Simulation summary

Compound & Space group & System & Method & Remark & Result \\
\hline
ordered Cd0.5Zn0.5Se0.75Te0.25 & Pm, No. 6 & neutral tellurium-on-cadmium antisite defect (TeCd) (site 3 of 4), 32 atoms per supercell & r2SCAN+D4 & doubtful: the moment doesn't fit the electron count, so bands are partly filled on this k-mesh & net spin magnetic moment per cell 1.818 Bohr magnetons; largest on-site spin moment 0.621 Bohr magnetons \\
AgCu2 & I4/mmm, No. 139 & - & HISS & - & DOS within ~0.4 eV of EF 0.206 states/eV per atom \\
Ge2LaNiPd & P4/nmm, No. 129 & (100) surface, 4.2 Å slab & SOGGA & - & workfunction 4.0 eV \\
HfLa6Sc2 & Immm, No. 71 & - & r2SCAN & - & mean nearest-neighbour (NN) distance of hafnium for a coordination number of 12 3.489 Å \\
BaB6 & Pm-3m & La substituting for Ba, 1 in 8 & r2SCAN & - & calculated ε(lowest unoccupied) − ε(highest occupied) 0.000 eV \\
Ca2MgS3 & Immm & - & HSE06 & - & median optical excitation energy 7.752 eV \\
ClCs3F2 & P-3m1, No. 164 & (10-10) surface, 7.6 Å slab & PBEsol+D3(BJ) & - & VBM depth below vacuum 5.1 eV \\
ordered WVS3.5Se0.5 & P3m1, No. 156 & substitutional arsenic on the sulfur site (As_{S}) (site 6 of 7), on 1 of 21 sublattice sites & HSE06+D3(BJ) & - & DOS within ~0.4 eV of EF 0.153 states/eV per atom; spin polarization near the Fermi level 31.68 %; net spin magnetic moment per cell 5.151 Bohr magnetons; largest on-site spin moment 1.164 Bohr magnetons \\
La2Zn2Zr3 & R3m, No. 160 & (11-20) surface, 10.2 Å slab & r2SCAN+SOC & - & DOS within ~0.2 eV of EF 1.073 states/eV per atom \\
Cd5HgS3Se3 & Cm, No. 8 & - & PET-OMAD-S (machine-learned potential) & - & G_VRH 14.96 GPa; VRH Young's modulus 41.14 GPa; maximum phonon frequency at Γ (simulation cell) 269.5 cm^-1; mixing energy relative to Hg2SSe and Cd2SSe in the R3m structure 4.511 meV per atom; Poisson's ratio (Voigt–Reuss–Hill average) 0.375; longitudinal wave speed cL in a polycrystal 3.615 km s⁻¹ \\
Hf2OZr & Pnna, No. 52 & - & HSE06 & - & DOS within ~0.4 eV of EF 0.324 states/eV per atom \\
Co2Ge2Zr & I4/mmm, No. 139 & - & MACE-MPA-0 (machine-learned potential) & - & K0 177 GPa \\
Mg2GaIn3O8 & R3m & - & r2SCAN & - & directional harmonic mean hole mass ⟨1/mh*⟩⁻¹ 1.371 m0; median optical excitation energy 9.257 eV \\
Ga5InS4Se2 & Cm, No. 8 & two-dimensional crystal, layer number N = 1 & LAK & doubtful & VBM depth below vacuum 6.5 eV \\
HfZrCr4 & F-43m & Ti substituting for Hf, 1 in 4 & HSE06 & - & DOS within ~0.4 eV of EF 0.495 states/eV per atom \\
Al4PdSi & R-3m, No. 166 & (11-20) surface, 6.3 Å slab & mTASK & - & workfunction 4.3 eV \\
Nb6Mo5Rh & C2/m & neutral Nb vacancy (next to 6 Mo and 2 Rh), 24-atom cell & r2SCAN & - & DOS within ~0.4 eV of EF 0.758 states/eV per atom \\
AgAl3Cu3 & R3m, No. 160 & (11-20) surface, 6.9 Å slab & LDA & - & DOS within ~0.2 eV of EF 0.377 states/eV per atom \\
Al8CoZr2 & P4/mmm, No. 123 & neutral interstitial zirconium (Zr_{i}), 33 atoms per supercell & HSE06 & - & DOS within ~0.4 eV of EF 0.308 states/eV per atom \\
IrN2Sr2 & I4/mmm, No. 139 & (001) surface, 12.4 Å slab & HSEsol & - & DOS within ~0.2 eV of EF 0.560 states/eV per atom \\
Ag2AlCu10Rh2Ta & Fmm2, No. 42 & - & PBEsol & - & DOS within ~0.4 eV of EF 0.615 states/eV per atom \\
TlAsSe3 & P21 & neutral As vacancy, 40-atom cell, from the pure elements & LDA & doubtful: it includes the strain energy of another functional's geometry & energy of formation 1.0 eV \\
BaSn5Te6 & C2/m & (010) surface, 13.6 Å film & r2SCAN+SOC & doubtful: it includes the strain energy of another functional's geometry & surface energy per unit area 0.3 J/m^2 \\
Bi2Se2Te & Immm, No. 71 & (100) surface, 6.4 Å slab & r2SCAN & - & avg. NN distance rNN 2.871 Å; film thickness t from the outermost nuclear positions 4.684 Å; shortest interatomic distance 2.740 Å \\